Q: What does PBEsol give for Pb substituting for In (next to 4 Sb) in In4BAs2Sb3 [Cm] (1 in 12)?
A: The DOS near E_F (about ±0.4 eV) is 0.167 states/eV per atom.

Q: What does PBE+D3(BJ) give for Cl substituting for Se (site 7 of 7) in Pt5SSe7Te2 [Cm] (14.3% Cl)?
A: The DOS near E_F (about ±0.4 eV) is 0.350 states/eV per atom.

Q: What does PBE give for C substituting for Ni in Ni [Fm-3m] (1 in 27)?
A: The DOS near E_F (about ±0.4 eV) is 1.474 states/eV per atom, the DOS spin polarization near E_F is -60.42 %, the total magnetic moment per cell is 14.05 μ_B and the largest atomic spin magnetic moment is 0.688 μ_B.

Task: estimate the PBE+D3(BJ) result for a neutral missing W atom in WTiS2Te2 [#187] (24-atom supercell) (remark: doubtful).
Answer: DOS near E_F (about ±0.4 eV) 0.855 states/eV per atom, DOS spin polarization near E_F 1.44 % and total magnetic moment per cell 0.349 μ_B

Q: What does PBEsol give for FeCuCo2Mn2Ni2 [#99] (remark: doubtful)?
A: The DOS near E_F (about ±0.4 eV) is 0.848 states/eV per atom and the DOS spin polarization near E_F is -2.72 %.

Task: estimate the r2SCAN result for Y substituting for Ba (next to 6 Al, 7 Ba, 2 Bi and 1 In) in Ba10InAl10Bi [Pmm2] (10% Y).
Answer: DOS near E_F (about ±0.4 eV) 0.471 states/eV per atom

Task: estimate the PBE result for C at the N position (site 2 of 3) in Hf3Zr2N5 [#12] (1 out of 15).
Answer: DOS near E_F (about ±0.4 eV) 0.293 states/eV per atom

Task: estimate the PBEsol result for Pb substituting for In (next to 6 Te) in In4Te3 [R-3m] (1 in 16).
Answer: DOS near E_F (about ±0.4 eV) 0.409 states/eV per atom

Task: estimate the PBEsol result for B at the C position (site 7 of 7) in Si8C7Ge [#6] (14.3% B-doped) (remark: doubtful).
Answer: DOS near E_F (about ±0.4 eV) 0.053 states/eV per atom

Task: estimate the PBE result for a neutral missing Al atom in TiNbRu4Al2 [#166] (32-atom supercell) (remark: doubtful).
Answer: DOS near E_F (about ±0.4 eV) 0.660 states/eV per atom

Q: What does optB86b-vdW give for Au at the Ni position in FeCoPdNi [#47] (25% Au-doped)?
A: The DOS near E_F (about ±0.4 eV) is 0.852 states/eV per atom, the DOS spin polarization near E_F is -60.65 %, the total magnetic moment per cell is 21.7 μ_B and the largest atomic spin magnetic moment is 2.887 μ_B.

Task: estimate the r²SCAN+rVV10 result for WVS4 [#187].
Answer: DOS near E_F (about ±0.4 eV) 0.154 states/eV per atom, DOS spin polarization near E_F -37.05 % and largest atomic spin magnetic moment 0.880 μ_B